First-principles data

the aqueous cleavage of the Al-O bond of [Al(H2O)5-OH2]³⁺ by water, 3 further explicit waters, in pure water, water exchange by PBE0-D3(BJ)/SMD//B3LYP-D4 (remark: this method missed its lab check; the change with temperature is unreliable; continuum solvation is poor at so high a charge; ωB97M-V's barriers on metals are below measured ones) => base-10 logarithm of the per-bond Eyring rate (s⁻¹) in neat water at 80 °C 4.9, base-10 logarithm of the per-bond Eyring rate (s⁻¹) in neat water at 160 °C 6.5
the aqueous cleavage of the Si-O bond of Si(OH)3-OSiH3 (a cluster model of SiO2) by two HF, 3 further explicit waters, etchant at 1 mol/L, its parts already together, associative path by r2SCAN-D4/SMD//B3LYP-D4 (remark: this method missed its lab check; the change with temperature is unreliable) => log10(k$_{Eyring}$/s⁻¹) per bond at 80 °C with 1 mol/L pre-associated etchant 3.5
the aqueous cleavage of the Si-O bond of Si(OSiH3)3-OH (a cluster model of SiO2) by acid hydrolysis with H3O⁺, 3 further explicit waters, etchant at 1 mol/L, associative path by r2SCAN-D4/SMD//B3LYP-D4 (remark: this method missed its lab check; the change with temperature is unreliable; probably too high, as the hydronium must stay beside the bond) => log10 of the reaction rate per bond in 1/s from the Eyring equation at 80 °C with 1 M etchant -0.5, log10 of the reaction rate per bond in 1/s from the Eyring equation at 160 °C with 1 M etchant 0.3
Si–N bond cleavage by aqueous OH⁻ in the silicon nitride cluster model Si(NH$_{2}$)F$_{2}$-N(SiH$_{3}$)$_{2}$, extra explicit waters: 3, etchant: 1 M, mechanism: associative by LC-ωPBE-D3(BJ)/SMD//B3LYP-D4 (remark: this method missed its lab check; the change with temperature is unreliable; ωB97M-V's Si-N barriers are far below those from measured etch rates) => log10 of the reaction rate per bond in 1/s from the Eyring equation at 80 °C with 1 M etchant 3.4